DFT results

| Crystal | Case | Functional | Remark | Result |
|---|---|---|---|---|
| reaction Al(C2H5)2(dmap)* → Al(C2H5)(dmap)* + C2H5* on Al-terminated θ-CuAl2(001) | dmap: 1-dimethylamino-2-propoxide | r²SCAN+rVV10//rev-vdW-DF2 | the same calculation in rev-vdW-DF2 missed its lab check; the barrier may be far too high, as the path may not begin at the reactant's lowest pose | intrinsic activation energy of the surface step, from the adsorbed reactant 1.10 eV; E_TS relative to the gas-phase reactant -0.83 eV |
| the reaction cyclo[BBB]* → BBB* on Rh(111) | - | rev-vdW-DF2 | this method missed its lab check; the saddle has no imaginary mode on a rigid slab | intrinsic activation energy of the surface step, from the adsorbed reactant 0.00 eV |
| CHCHCH* fragmentation step giving C2H2* + CH* on an IrAl(110) slab with an Al/Ir mixed termination | - | RPBE//rev-vdW-DF2 | a much lower path may exist | intrinsic activation energy of the surface step, from the adsorbed reactant 1.50 eV |
| C–O bond scission in cyclo[CH(O)CHCHCHCH]* to give C5H5* and O* on Mo(111) | - | optB88-vdW//rev-vdW-DF2 | the same calculation in rev-vdW-DF2 missed its lab check | intrinsic activation energy of the surface step, from the adsorbed reactant 0.30 eV |
| reaction C5H6* → C5H5* + H* on the Si-terminated Mo3Si(110) surface | - | optB88-vdW//rev-vdW-DF2 | the same calculation in rev-vdW-DF2 missed its lab check | intrinsic activation energy of the surface step, from the adsorbed reactant 0.73 eV; E_TS relative to the gas-phase reactant -0.50 eV |
| dissociation of adsorbed CH2CHCCH into adsorbed CHCHCCH and H on the Co/Si-terminated CoSi2(110) surface | - | optB88-vdW//rev-vdW-DF2 | the same calculation in rev-vdW-DF2 missed its lab check | intrinsic activation energy of the surface step, from the adsorbed reactant 0.83 eV; E_TS relative to the gas-phase reactant -1.90 eV |
| dissociation of adsorbed CH3NCH2 into adsorbed CH2NCH2 and H on the Hf/N-terminated HfN(100) surface | - | RPBE//rev-vdW-DF2 | the program warned about an electronic state | intrinsic activation energy of the surface step, from the adsorbed reactant 0.75 eV; E_TS relative to the gas-phase reactant -0.59 eV |
| reaction Hacac* → acac* + H* on Ni/Si-terminated NiSi(111) | Hacac: acetylacetone (enol), acac: acetylacetonate | optB88-vdW//rev-vdW-DF2 | the same calculation in rev-vdW-DF2 missed its lab check | intrinsic activation energy of the surface step, from the adsorbed reactant 0.31 eV; E_TS relative to the gas-phase reactant -1.42 eV |
| breakup of adsorbed SiOC(CF3)(CHC(CF3)(O)) into surface-bound hfac and one Si adatom on the iridium (211) surface | hfac: hexafluoroacetylacetonate | optB88-vdW//rev-vdW-DF2 | the same calculation in rev-vdW-DF2 missed its lab check | intrinsic activation energy of the surface step, from the adsorbed reactant 1.19 eV |
| the reaction Al(CH3)* → Al* + CH3* on Al-terminated Al3Ta(110) | - | RPBE//rev-vdW-DF2 | - | intrinsic activation energy of the surface step, from the adsorbed reactant 0.62 eV |
| reaction Ru(EtCp)(dmpd)* → Ru(cyclo[C(CHCH3)CHCHCHCH])(dmpd)* + H* on Ru(0001) precovered with 1.3 dmpd per nm² | 1.59 nm² cell, dmpd: 2,4-dimethylpentadienyl | RPBE//rev-vdW-DF2 | the reactant is unbound in this method, so this means little | intrinsic activation energy of the surface step, from the adsorbed reactant 1.11 eV |
| the reaction TiCl* → Ti* + Cl* on Si-terminated TiSi(210) (axes b < c < a) | - | r²SCAN+rVV10//rev-vdW-DF2 | the same calculation in rev-vdW-DF2 missed its lab check; the saddle has no imaginary mode on a rigid slab; the top lies below the separated reactants or products | intrinsic activation energy of the surface step, from the adsorbed reactant 1.01 eV |
| the reaction CH3N(CH)CH3* → CH3N(CH)CH2* + H* on Ni-terminated δ-Ni2Si(100) (axes b < a < c) | - | r²SCAN+rVV10//rev-vdW-DF2 | the same calculation in rev-vdW-DF2 missed its lab check | intrinsic activation energy of the surface step, from the adsorbed reactant 0.62 eV |
| CH3CC* dissociation to CH2CC* + H* at the (111) surface of copper | - | rev-vdW-DF2 | this method missed its lab check | intrinsic activation energy of the surface step, from the adsorbed reactant 1.39 eV |
| surface reaction Ta(NH3)F3(a) → Ta(NH2)F3(a) + H(a) on the N termination of ε-TaN(10-11) | - | optB88-vdW//rev-vdW-DF2 | the same calculation in rev-vdW-DF2 missed its lab check | intrinsic activation energy of the surface step, from the adsorbed reactant 0.79 eV |
| dissociation of adsorbed SiHF into adsorbed SiF and H on the Si/Ti-terminated Ti5Si3(0001) surface | - | rev-vdW-DF2 | this method missed its lab check; the program warned about an electronic state; the barrier may be too low, as DFT didn't follow the whole path | intrinsic activation energy of the surface step, from the adsorbed reactant 0.72 eV |
| cleavage of hydrogen from surface-bound CHCHCHCH, with CHCHCHC and H both staying adsorbed, on C54-TiSi2(111) terminated by silicon | - | RPBE//rev-vdW-DF2 | - | intrinsic activation energy of the surface step, from the adsorbed reactant 1.22 eV |
| reaction Nb(Cp)* → Nb* + (Cp)* on Si-terminated NbSi2(10-12) | - | RPBE//rev-vdW-DF2 | a much lower path may exist; DFT didn't follow the whole path | intrinsic activation energy of the surface step, from the adsorbed reactant 3.23 eV |
| elementary step *MoCl2 → *MoCl + *Cl on tetragonal-phase MoSi2(110) with mixed Mo/Si termination | - | RPBE//rev-vdW-DF2 | - | intrinsic activation energy of the surface step, from the adsorbed reactant 0.67 eV |
| reaction Al(N(CH3)2)(EtCp)* → Al(EtCp)* + N(CH3)2* on Al/Co-terminated CoAl(110) | - | optB88-vdW//rev-vdW-DF2 | the same calculation in rev-vdW-DF2 missed its lab check | intrinsic activation energy of the surface step, from the adsorbed reactant 0.72 eV |
| Al(CH3CH(CH2)CH3)2(Me-amd)* → Al(CH3CH(CH2)CH3)2* + Me-amd* on the Al/Sc-terminated Al3Sc(111) surface | Me-amd: N,N'-dimethylacetamidinate | RPBE//rev-vdW-DF2 | the reactant is unbound in this method, so this means little | intrinsic activation energy of the surface step, from the adsorbed reactant 0.38 eV |
| dissociation of adsorbed Ru(PF3) into adsorbed Ru and adsorbed PF3 on the Al-terminated RuAl(100) surface | - | RPBE//rev-vdW-DF2 | - | intrinsic activation energy of the surface step, from the adsorbed reactant 1.55 eV |
| dissociation of adsorbed CH2CHCCH into adsorbed CH2CHCC and H on the Al/Rh-terminated RhAl(110) surface | - | r²SCAN+rVV10//rev-vdW-DF2 | the same calculation in rev-vdW-DF2 missed its lab check | intrinsic activation energy of the surface step, from the adsorbed reactant 1.31 eV; E_TS relative to the gas-phase reactant -1.37 eV |
| reaction iPr-dad* → CH3CH(CH3)NCHCHNC(CH3)CH3* + H* on Al/Ni-terminated NiAl(110) | iPr-dad: 1,4-diisopropyl-1,4-diazabutadiene | optB88-vdW//rev-vdW-DF2 | the same calculation in rev-vdW-DF2 missed its lab check | intrinsic activation energy of the surface step, from the adsorbed reactant 0.80 eV; E_TS relative to the gas-phase reactant -1.45 eV |